Calculated properties

compound & system & theory & remark & result \\
\hline
gaseous MnI(CO) & name: carbonyliodomanganese & ωB97M-V//ωB97X-D3(BJ) & not checked against measurements & vertical ionization energy 7.56 eV; ionization energy (adiabatic) 7.05 eV \\
gaseous SbH(NHMe)2 & name: hydridobis(methylamido)antimony & B2GP-PLYP-D3(BJ)//ωB97X-D3(BJ) & not checked against measurements & vertical ionization energy 8.16 eV; ionization energy (adiabatic) 7.70 eV \\
gaseous CaCl & name: calcium monochloride & PBE0-D3(BJ)//ωB97X-D3(BJ) & not checked against measurements & vertical ionization energy 6.05 eV; ionization energy (adiabatic) 5.98 eV; vertical electron affinity (VEA) 1.09 eV; EA_adiab 1.14 eV; vertical detachment energy of the anion 1.17 eV \\
gaseous AlHMe2 & name: hydridodimethylaluminium (DMAH) & PBE0-D3(BJ)//ωB97X-D3(BJ) & - & vertical ionization energy 9.83 eV; ionization energy (adiabatic) 9.07 eV \\
gaseous SnH & name: tin monohydride & r2SCAN-D4//ωB97X-D3(BJ) & not checked against measurements & vertical ionization energy 7.46 eV; ionization energy (adiabatic) 7.47 eV; vertical electron affinity (VEA) 1.30 eV; EA_adiab 1.32 eV; vertical detachment energy of the anion 1.31 eV \\
gaseous WF4(NH2) & name: amidotetrafluorotungsten & r2SCAN-D4//ωB97X-D3(BJ) & not checked against measurements & vertical ionization energy 8.57 eV; ionization energy (adiabatic) 8.19 eV; vertical electron affinity (VEA) 0.72 eV; EA_adiab 1.18 eV; vertical detachment energy of the anion 1.85 eV \\
gaseous Ni(CO)2(OH2) & name: aquadicarbonylnickel & PBE0-D3(BJ)//ωB97X-D3(BJ) & not checked against measurements; the double hybrid and the other functionals disagree & vertical ionization energy 7.32 eV; ionization energy (adiabatic) 6.70 eV; AEA to a weakly bound anionic complex of fragments 0.62 eV; vertical photodetachment energy of the anion (loosely associated fragments) 1.29 eV \\
gaseous BMe2(OtBu) & name: (tert-butoxy)dimethylborane & PBE0-D3(BJ)//ωB97X-D3(BJ) & not checked against measurements & vertical ionization energy 9.58 eV; ionization energy (adiabatic) 8.94 eV \\